Computed values

Crystal & Symmetry & Method & Remark & Result \\
\hline
Ta₂GeC & #156 & DFT-LDA & - & volume 16.2 Å³ per atom \\
MgAl & P4/mmm & AM05 & doubtful: it includes the strain energy of another functional's geometry & configurational energy (R-3m ordering taken as zero) -32.77 meV/atom \\